Calculated properties

According to r2SCAN+D4 with independent particles and HSE06's gap, at 589 nm, C14H12O3N4 (P21) (gap: HSE06, wavelength: 589, thickness: 500) has a refractive index n at 589 nm (below the direct band gap) of 2.11 and a birefringence at 589 nm (if below the direct band gap) of 0.844.
According to r2SCAN+U with independent particles and HSE06's gap, at 589 nm, V2HfO6 (Pbcn, No. 60) (gap: HSE06, wavelength: 589, thickness: 500) has a refractive index n at 589 nm (below the direct band gap) of 2.61 and a birefringence at 589 nm (if below the direct band gap) of 0.326.
At the r2SCAN+U with independent particles and HSE06's gap, at 589 nm level, MoYO3 (Pnma, No. 62) (gap: HSE06, wavelength: 589, thickness: 500) shows a refractive index n at 589 nm (below the direct band gap) of 2.35 and a birefringence at 589 nm (if below the direct band gap) of 0.105.